Computed values

r2SCAN gives NaLa7Bi7IO32 (P2, no. 3) an elastic shear modulus of 44 GPa and a Young modulus of 117 GPa. r2SCAN+U gives FeTiO3 (P-1, no. 2) an elastic shear modulus of 67 GPa and a Young modulus of 178 GPa. r2SCAN predicts that Cs5Mo4AsO16 (P-1, no. 2) has an elastic shear modulus of 7 GPa and a Young modulus of 19 GPa. r2SCAN predicts that KC3ON4H (C2/c, no. 15) has an elastic shear modulus of 14 GPa and a Young modulus of 35 GPa. r2SCAN predicts that Ti6TaPd9 (P4/mmm, no. 123) has an elastic shear modulus of 36 GPa and a Young modulus of 100 GPa. r2SCAN gives Lu3Hf13AsTe31 (P3m1, no. 156) an elastic shear modulus of 13 GPa and a Young modulus of 32 GPa. r2SCAN+rVV10 predicts that KTi3Sb5 (P6/mmm, no. 191) has an elastic shear modulus of 10 GPa and a Young modulus of 27 GPa. r2SCAN gives Ti3SiC2 MAX phase an elastic shear modulus of 149 GPa and a Young modulus of 356 GPa. As measured, it has a shear modulus of 133 GPa (approximate) and a Young's modulus of 340 GPa (298 K). r2SCAN gives Lu2Ge2O7 (P4_12_12, no. 92) an elastic shear modulus of 69 GPa and a Young modulus of 180 GPa. r2SCAN+U+rVV10 gives Cu3O2(BO3) (P2_1/c, no. 14) an elastic shear modulus of 48 GPa and a Young modulus of 124 GPa. r2SCAN gives MgNi2VW2O12 (P2/c, no. 13) an elastic shear modulus of 74 GPa and a Young modulus of 193 GPa. r2SCAN predicts that SrNi2P4 (I4/mmm, no. 139) has an elastic shear modulus of 50 GPa and a Young modulus of 130 GPa. r2SCAN+rVV10 gives SrBiTiO3F3 (Pc, no. 7) an elastic shear modulus of 46 GPa and a Young modulus of 115 GPa. r2SCAN+rVV10 predicts that CdAl2Br8 (Pc) has an elastic shear modulus of 8 GPa and a Young modulus of 19 GPa. r2SCAN predicts that MgTiON (P4/nmm) has an elastic shear modulus of 169 GPa and a Young modulus of 402 GPa. r2SCAN+rVV10 gives LiHfSnP3 (P-3m1) an elastic shear modulus of 30 GPa and a Young modulus of 75 GPa. r2SCAN+U predicts that Ba6Mo5O20(AsO4) (P-1, no. 2) has an elastic shear modulus of 25 GPa and a Young modulus of 66 GPa. r2SCAN+rVV10 predicts that Y4N3 (R-3m, no. 166) has an elastic shear modulus of 65 GPa and a Young modulus of 164 GPa. r2SCAN predicts that NaZr2N3 (I4/mmm, no. 139) has an elastic shear modulus of 44 GPa and a Young modulus of 122 GPa. r2SCAN gives Li2Cu2SiTe4 (Pnma, no. 62) an elastic shear modulus of 20 GPa and a Young modulus of 51 GPa. r2SCAN gives RbTh2(AsO4)3 (C2/c, no. 15) an elastic shear modulus of 41 GPa and a Young modulus of 106 GPa. r2SCAN gives RbTi4N5 (R-3m) an elastic shear modulus of 120 GPa and a Young modulus of 300 GPa. r2SCAN predicts that Ni4Al3Ge (Im-3m) has an elastic shear modulus of 68 GPa and a Young modulus of 181 GPa. r2SCAN+U gives Al3UMo4O20 (P-1) an elastic shear modulus of 18 GPa and a Young modulus of 46 GPa. r2SCAN gives Li3Ti7Ir7Cu3Ga3Sb4 (R3, no. 146) an elastic shear modulus of 54 GPa and a Young modulus of 145 GPa. r2SCAN+U gives Rh2Mo3O12 (Pbcn, no. 60) an elastic shear modulus of 30 GPa and a Young modulus of 73 GPa. r2SCAN gives Ag2GeO3 (I4/m, no. 87) an elastic shear modulus of 14 GPa and a Young modulus of 37 GPa. r2SCAN+rVV10 gives Zr15Ag2Hg2Sn (P4_2/m, no. 84) an elastic shear modulus of 60 GPa and a Young modulus of 153 GPa. r2SCAN predicts that Ni2FeO4 (Fd-3m, no. 227) has an elastic shear modulus of 60 GPa and a Young modulus of 163 GPa. r2SCAN+rVV10 predicts that TlSbO3 (P6_322, no. 182) has an elastic shear modulus of 26 GPa and a Young modulus of 64 GPa. r2SCAN+rVV10 predicts that MoZn3In8Sn4Sb15Se (Cm, no. 8) has an elastic shear modulus of 20 GPa and a Young modulus of 52 GPa. r2SCAN+rVV10 predicts that ordered Pd2In0.5Al0.5 (P2_1/m, no. 11) has an elastic shear modulus of 49 GPa and a Young modulus of 133 GPa.